Calculations on Ba10CaLa (I4/mmm) (+2% biaxial strain in (100), no Poisson relaxation) with MACE-MPA-0 (machine-learned potential) yield a strain energy E_s of 4.296 meV atom⁻¹ and an average in-plane stress (σ_xx + σ_yy)/2 (tensile > 0) of 0.577 GPa.